First-principles data

[DFT-PBE] ordered Ga₀.₅In₀.₅As₀.₅Sb₀.₅ [Pmm2], uniaxial strain ε = +1% along [010]: lattice parameter along the a axis = 4.360 Å, lattice constant b = 4.443 Å, lattice constant c = 6.198 Å, volumetric mass density = 5.273 g/cm³, average nearest-neighbor distance = 2.631 Å, minimum distance from Ga to its nearest neighbors = 2.569 Å
[DFT-PBEsol] PtNiGe₂ [Pmc2₁], uniaxial strain ε = -2% along [001]: lattice parameter along the a axis = 3.596 Å, lattice constant b = 6.009 Å, lattice constant c = 5.398 Å, volumetric mass density = 11.36 g/cm³, average nearest-neighbor distance = 2.390 Å, minimum distance from Ge to its nearest neighbors = 2.370 Å
[DFT-PBE] VMoN₂ [P6₃/mmc], (0001) in-plane biaxial strain of +0.8%: lattice parameter along the a axis = 2.817 Å, lattice constant c = 11.01 Å, volumetric mass density = 7.675 g/cm³, average nearest-neighbor distance = 2.104 Å, minimum distance from V to its nearest neighbors = 2.075 Å, longest center-to-vertex distance in the V coordination polyhedron = 2.075 Å
[DFT-PBEsol] Au4In7Sb [Amm2]: lattice parameter along the a axis = 4.648 Å, lattice constant b = 9.325 Å, lattice constant c = 13.10 Å, volumetric mass density = 10.02 g/cm³, average nearest-neighbor distance = 2.828 Å, minimum distance from Sb to its nearest neighbors = 2.853 Å
[PBE+D3(BJ)] LuNbSe₄ [P-6m2]: lattice parameter along the a axis = 3.527 Å, lattice constant c = 12.97 Å, volumetric mass density = 6.934 g/cm³, average nearest-neighbor distance = 2.695 Å, minimum distance from Nb to its nearest neighbors = 2.621 Å, longest center-to-vertex distance in the Nb coordination polyhedron = 2.621 Å
[PBE+D3(BJ)] ZrSnS₃Se [P3m1], (0001) in-plane biaxial strain of -3.6%: lattice parameter along the a axis = 3.546 Å, lattice constant c = 12.00 Å, volumetric mass density = 4.893 g/cm³, average nearest-neighbor distance = 2.561 Å, minimum distance from Sn to its nearest neighbors = 2.550 Å, longest center-to-vertex distance in the Sn coordination polyhedron = 2.550 Å
[DFT-PBEsol] NbV₂Si₆ [C222], at a pressure of 6 GPa: lattice parameter along the a axis = 4.598 Å, lattice constant b = 7.900 Å, lattice constant c = 6.357 Å, volumetric mass density = 5.226 g/cm³, average nearest-neighbor distance = 2.470 Å, minimum distance from V to its nearest neighbors = 2.468 Å
[rev-vdW-DF2] GeBiSbTe₄ [R3m]: lattice parameter along the a axis = 4.322 Å, lattice constant c = 40.12 Å, volumetric mass density = 7.014 g/cm³, average nearest-neighbor distance = 3.021 Å, minimum distance from Ge to its nearest neighbors = 2.905 Å, longest center-to-vertex distance in the Ge coordination polyhedron = 3.077 Å